DFT results

Cs₂KOBr (P4/mmm) | SevenNet-l3i5 (machine-learned potential) | lowest optical phonon frequency at Γ (imaginary shown as negative) -31.32 cm⁻¹
Mo₆IrPt (Pm3̄) | PET-OMAD-S (machine-learned potential) | arithmetic mean of the Voigt and Reuss shear moduli 96.61 GPa | Young's modulus E in the Hill approximation 259.4 GPa | ω_max(Γ) of the simulation cell 255.2 cm⁻¹ | E_mix (ref. Mo₃Ir and Mo₃Pt, both Pm3̄n) 3.679 meV/atom | Voigt-Reuss-Hill Poisson ratio ν_VRH 0.342 | speed of sound (longitudinal, polycrystalline) 5.523 km s⁻¹
CaAuO₂ (C2/m) | DD-RSH-CAM | calculated E_gap 2.90 eV
ordered Mg₀.₄Cd₀.₄Hg₀.₂Se (Imm2) | DFT-LDA (remark: doubtful: it includes the strain energy of another functional's geometry) | formation enthalpy -0.72 eV/atom
ordered CuGaSe₁.₅S₀.₅ (C2), at 2 GPa | GW (G0W0 from HSE06) | calculated Eg (direct) 1.649 eV; vs experiment: CuGaSe1.5S0.5 (alloy, I-42d) at ambient pressure: optical gap 1.67 eV (absorption)
magnesium germanium nitride (MgGeN₂) (R3̄m), -1.5% biaxial strain in the (10-10) plane | r²SCAN | volume 9.2 A^3/atom
monoclinic Cu₂SiS₃, +5.4% shear strain between [010] and [100] | GGA-PBEsol (remark: without LO-TO splitting) | top zone-centre optical mode 546 cm⁻¹
Ga2PSb (R3m), +1.2% biaxial strain in the (0001) plane | r²SCAN (remark: without LO-TO splitting) | top zone-centre optical mode 354 cm⁻¹
Sn₃Si₅GeC₃ (Cm), +3% biaxial strain in the (001) plane | DFT-LDA | volume 18.8 A^3/atom
CuAg (Pmmn) | DFT-LDA | D(E) averaged from about 0.2 eV below to about 0.2 eV above EF 0.314 states/eV per atom | avg. Fermi velocity vF 10.21 10⁵ m/s | arithmetic mean of the Voigt and Reuss shear moduli 36.51 GPa | Young's modulus E in the Hill approximation 101.5 GPa | Voigt-Reuss-Hill Poisson ratio ν_VRH 0.390 | speed of sound (longitudinal, polycrystalline) 4.420 km s⁻¹
Cu₇Ag (Fm3̄m) | rev-vdW-DF2 | D(E) averaged from about 0.2 eV below to about 0.2 eV above EF 0.312 states/eV per atom
RuPt2Zn (P4/mmm) | rMS-RPBEl | volume 14.3 A^3/atom
La₂PdCuGe₂ (P6̄m2), +2.4% uniaxial strain along [1-100], other dimensions held | r²SCAN (remark: without LO-TO splitting) | top zone-centre optical mode 213 cm⁻¹
TiO (P-6m2) | r²SCAN | D(E) averaged from about 0.2 eV below to about 0.2 eV above EF 0.029 states/eV per atom
Mg₃Zn₃S₂Te₃Se (Cm), +2% uniaxial strain along [010] | GGA-PBEsol | energy difference ΔE with respect to the unstrained lattice 1.747 meV/atom | uniaxial stress (tension positive) 1.066 GPa
rock-salt ZnS (Fm-3m) | HSE | calculated E_gap 0.73 eV; vs experiment: ZnS (phase not stated): band gap 3.6 eV (bulk)
TiSi2-type titanium digermanide, +1% biaxial strain in the (001) plane | HSE | D(E) averaged from about 0.2 eV below to about 0.2 eV above EF 0.268 states/eV per atom | energy difference ΔE with respect to the unstrained lattice 1.742 meV/atom | average in-plane stress (tensile positive) 1.955 GPa
NbRh3Al2 (P4/mmm), on the lattice of NbRh3Ga2 | LAK | calculated E_gap 0.00 eV
ScCo₂Hf (Fm3̄m) | PET-OMat-S (machine-learned potential) | lowest optical phonon frequency at Γ (imaginary shown as negative) 157.4 cm⁻¹
In2AlGaP3As (Cm), -0.5% biaxial strain in the (010) plane | GFN1-xTB (tight binding) | energy difference ΔE with respect to the unstrained lattice 0.417 meV/atom | average in-plane stress (tensile positive) -0.572 GPa
Ti₃NbN₂ (Imm2) | HSE (remark: doubtful: the average over energy may be far from the value at the Fermi level itself, and can even change the other way) | D(E) averaged from about 0.2 eV below to about 0.2 eV above EF 0.405 states/eV per atom
Na₂AuH₅ (I4mm) | GGA-PBEsol | formation enthalpy -0.15 eV/atom
dititanium nitride (Ti₂N) (Pmmn) | PET-OMat-S (machine-learned potential) (remark: without LO-TO splitting) | top zone-centre optical mode 598 cm⁻¹
HfIr₅Al₄ (P4/mmm) | optB88-vdW | D(E) averaged from about 0.2 eV below to about 0.2 eV above EF 0.227 states/eV per atom
SrAu2Zn (R-3m) | vdW-DF-cx | lowest optical phonon frequency at Γ (imaginary shown as negative) 79.73 cm⁻¹
strontium tetrasulfide (SrS₄) (C2/c) | GGA-PBEsol | formation enthalpy -0.71 eV/atom
SnH4 (C2/c), at 2 GPa | rVV10 | volume 12.1 A^3/atom
Cs₃LaLu₂S₆ (Cm) | GAM (remark: doubtful) | hole effective mass (harmonic mean over directions) 0.864 m0
RbLiMg3O4 (Cm), on the lattice of RbLiCd3O4 | SevenNet-l3i5+D3(BJ) (machine-learned potential) | lowest optical phonon frequency at Γ (imaginary shown as negative) 58.55 cm⁻¹
Y2Pt3Si (R-3m), on the lattice of Y2Rh3Si | DFT-LDA | D(E) averaged from about 0.2 eV below to about 0.2 eV above EF 0.436 states/eV per atom
LaPtCuGa (R3m) | GGA-PBEsol (remark: without LO-TO splitting) | top zone-centre optical mode 214 cm⁻¹
Ba2SeH2 (I4/mmm), -0.5% biaxial strain in the (100) plane | r2SCAN+D3(BJ) | calculated E_gap 2.48 eV